Q: What does r2SCAN give for Rh2AlGa (R-3m, No. 166) (4 + 4 superlattice)?
A: The cell volume per atom is 13.4 A^3/atom.